Calculated properties

HSE06-D3(BJ)//r2SCAN+rVV10 with a CCSD(T) cluster correction run on Si(111) surface with each topmost Si atom capped by a single OH, etch step (*Si)3Si(OH) + HF(g) + HF(g) → (*Si)2SiF(OH) + *SiH + HF(g) (HF breaking the Si-Si back bond, with a second HF as the proton's relay), 1.15 nm² supercell (remark: not checked against measurements) finished: total binding energy of the two coadsorbed reactants relative to the free molecules and surface (negative if bound) = -1.41 eV, ΔE (separated reactants → separated products) = -0.51 eV, E(adsorbed products) − E(separated reactants) = -0.92 eV
r2SCAN+rVV10 on rev-vdW-DF2 geometries run on adsorbate-free hexagonal-phase La2O3(0001), ordered monolayer of the alcohol C4H10O (R-OH → RO* + H*, R = butyl, H* on a surface anion), molecules packed at 4.99 per nm², 2 to a cell (remark: not checked against measurements; includes a rearrangement of the surface) finished: per-molecule reaction energy ΔEr (from the uncoated surface and gaseous reactant, ΔEr < 0 favorable) = -1.62 eV
DD-r2SCAN run on anatase TiO2, titanium monovacancy (V_{Ti}), total spin moment of 2 μB in the 0 charge state and 1 μB in the -1 charge state, with a metastable structure in the -1 charge state (remark: one charge is never the lowest (negative U); such values missed their lab check) finished: reorganization energy in charge state 0, from the optimized geometry of charge state -1 = 1.61 eV, Huang–Rhys factor for lattice relaxation after the charge-state change -1 → 0, evaluated in charge state 0 = 54, ħΩ (charge 0, 0/-1 configuration coordinate) = 27 meV, ħΩ (charge -1, 0/-1 configuration coordinate) = 43 meV
LAK on r2SCAN geometries run on amorphous Ga-Zn-O with Ga:Zn = 1:1, O atom (bonded to 1 Ga and 2 Zn; 3.23 Å from the defect) at interstitial H (charge +1; as a hydroxyl; nearest metals Ga at 2.4 Å, Ga at 2.5 Å, Ga at 2.6 Å, Zn at 2.9 Å and Zn at 3.1 Å) (remark: such values missed their lab check; a learned potential made the glass; includes a lasting rearrangement of the glass) finished: ¹⁷O quadrupole coupling C_Q (eQV_zz/h) = 4.79 MHz
r2SCAN ΔSCF on HSE06 geometries run on a-Al2O3-coated a-InGaZnO4, added Cl atom (bonded to 2 Al at 2.36 to 2.42 Å with an angle of 109°; 0.3 Å into the amorphous Al2O3 from the interface) at an O vacancy with added 2 Cl (charge 0; 0.4 Å into the amorphous InGaZnO4 from the interface) in a stack (remark: atoms' shifts narrowly missed their lab check; one small model of the interface; includes a wider rearrangement of the stack) finished: core-level Cl 2p3/2 binding energy (on a scale that puts the mean O 1s line of the amorphous Al2O3 at 531 eV, calibrated to one measured line of each element) = 198.87 eV
r2SCAN+rVV10//rev-vdW-DF2 run on the reaction Rh(CH2CHCHCH2)(Cp)* → Rh(CH2CHCHCH)(Cp)* + H* on Rh(100) (remark: the same calculation in rev-vdW-DF2 missed its lab check; an adsorbate's ring lies on the surface, and has nearly left its metal; it probably has a faster way to split) finished: energy barrier for the surface reaction from the adsorbed initial state = 0.70 eV
PBEsol with a finer k-mesh on r2SCAN+rVV10 geometries run on (001)-oriented polar orthorhombic ZrO2 (space group Pca2_1) between short-circuited oxygen-terminated RuO2(100) electrodes, 8 cation planes thick, rutile RuO2 strained to fit the film, abrupt single-domain model, polarization counted from cubic fluorite, polarized from bottom to top, with one O moved from the film's outermost layer into the electrode at the bottom interface, one per 80 Å², neutral cell (remark: the same calculation in r2SCAN+rVV10 missed its lab check; an electrode reconstructed; an energy is sensitive to spin; includes a change in the film far from the defect; the film's middle turned into the tetragonal phase) finished: energy with that O displaced into the electrode, relative to leaving it in place = 4.61 eV
rev-vdW-DF2 run on Zn(C2H5)2(ads) on Zn-precovered Ru(0001) with an Zn areal density of 15.7 × 10^14 cm⁻², 1.02 nm² surface supercell (remark: this method missed its lab check on clean surfaces) finished: energy of adsorption (negative = exothermic) = -0.49 eV
r2SCAN+rVV10 run on Ge(110):H (one H per top Ge atom) after 4.4 nm⁻² of the H is displaced by Br, surface unit cell of 1.36 nm² finished: mean QTAIM (Bader) atomic charge of added Br bonded to 1 Ge = -0.46 e, mean Br-Ge bond length for added bromine bonded to 1 Ge = 2.340 Å
DD-PBE0 on HSE06 geometries run on wurtzite GaN, iron dopant on a gallium site adjacent to a magnesium dopant on a gallium site (Fe_{Ga}–Mg_{Ga}), charge -1, spin 5/2, about Cs symmetry, nucleus: Ga with 4 N at 1.94 to 1.95 Å, 3.18 Å from the atom with the most spin finished: ⁶⁹Ga quadrupole coupling constant = -1.35 MHz, Voronoi spin population of the atom = 0.009 electrons
PBEsol on r2SCAN+rVV10 geometries run on polar Pca2_1 Hf0.5Zr0.5O2(001) slab between the (110) faces of two molybdenum electrodes shorted together, 8 cation planes, ordered cation sublattice, film's in-plane lattice imposed on bcc Mo, abrupt monodomain model, top interface with Sc on all outermost cation sites and a deficit of 1/2 O per such site, P (from cubic fluorite) pointing toward the bottom interface (remark: not checked against measurements) finished: top-interface n-type SBH change from its stoichiometric value = 0.92 eV
ωB97M-V/C-PCM//B3LYP-D4 run on aqueous cleavage of the Si-C bond of SiF3-C≡CH (a cluster model of a low-k film, as made or after a plasma) by water, pure water, 3 explicit water molecules added, via the associative pathway (remark: this method missed its lab check; no saddle was found, so a constrained structure stands in for it; in ωB97M-V/SMD it lies below a neighboring minimum, so is no barrier from that side) finished: Gibbs energy of activation Δ‡G for TS1 measured from the isolated reactants (formation of the Si-O bond, 25 °C) = 24.6 kJ mol⁻¹